Calculated properties

According to r2SCAN+rVV10, HfSnTe3 [Pnma] has a mean Hf Bader volume of 15.0 Å³, a mean Sn Bader volume of 29.5 Å³ and a mean Te Bader volume of 39.8 Å³. At the r²SCAN level, Cr3RhAs4 [P2/m] shows a mean Cr Bader volume of 11.0 Å³, a mean Rh Bader volume of 16.1 Å³ and a mean As Bader volume of 20.9 Å³. At the r²SCAN level, Y3Rh4In [P4/mmm] shows a mean Y Bader volume of 14.0 Å³, a mean Rh Bader volume of 22.8 Å³ and a mean In Bader volume of 18.0 Å³. At the r²SCAN level, CuSn4S8 [F-43m] shows a mean Cu Bader volume of 14.7 Å³, a mean Sn Bader volume of 15.3 Å³ and a mean S Bader volume of 26.7 Å³. At the r²SCAN level, Na3Al2(PO4)2F3 [Cmc21] shows a mean Na Bader volume of 8.6 Å³, a mean Al Bader volume of 3.1 Å³, a mean P Bader volume of 2.6 Å³, a mean O Bader volume of 14.9 Å³ and a mean F Bader volume of 14.3 Å³. At the r²SCAN level, Y5AuSe4 [I4/m] shows a mean Y Bader volume of 16.0 Å³, a mean Au Bader volume of 37.6 Å³ and a mean Se Bader volume of 32.0 Å³. According to r²SCAN, La8RuSn2 [C2/m] has a mean La Bader volume of 28.8 Å³, a mean Ru Bader volume of 31.7 Å³ and a mean Sn Bader volume of 42.0 Å³. According to r²SCAN, MnNi4Ge [C2/m] has a mean Mn Bader volume of 10.0 Å³, a mean Ni Bader volume of 11.2 Å³ and a mean Ge Bader volume of 13.1 Å³. At the r²SCAN level, NiPtCu [P4/nmm] shows a mean Ni Bader volume of 10.3 Å³, a mean Pt Bader volume of 16.4 Å³ and a mean Cu Bader volume of 10.8 Å³. According to r²SCAN, Rb2Co2PdS4 [C2/m] has a mean Rb Bader volume of 27.6 Å³, a mean Co Bader volume of 13.6 Å³, a mean Pd Bader volume of 19.9 Å³ and a mean S Bader volume of 26.8 Å³. According to r²SCAN, Na2NbO2(AsO4) [C2/c] has a mean Na Bader volume of 8.8 Å³, a mean Nb Bader volume of 9.3 Å³, a mean As Bader volume of 8.0 Å³ and a mean O Bader volume of 16.6 Å³. According to r²SCAN, NbMo3 [P4/mmm] has a mean Nb Bader volume of 14.3 Å³ and a mean Mo Bader volume of 16.7 Å³. At the r2SCAN+rVV10 level, ZrTi2Se6 [C2/m] shows a mean Zr Bader volume of 13.0 Å³, a mean Ti Bader volume of 9.6 Å³ and a mean Se Bader volume of 30.6 Å³. At the r2SCAN+rVV10 level, CsPtUSe3 [Cmcm] shows a mean Cs Bader volume of 35.5 Å³, a mean Pt Bader volume of 22.9 Å³, a mean U Bader volume of 19.5 Å³ and a mean Se Bader volume of 30.4 Å³. At the r²SCAN level, TaV3Ru4 [R-3m] shows a mean Ta Bader volume of 12.6 Å³, a mean V Bader volume of 9.7 Å³ and a mean Ru Bader volume of 17.9 Å³. At the r²SCAN level, Ti5TaCo6 [Cmmm] shows a mean Ti Bader volume of 9.9 Å³, a mean Ta Bader volume of 15.1 Å³ and a mean Co Bader volume of 16.3 Å³.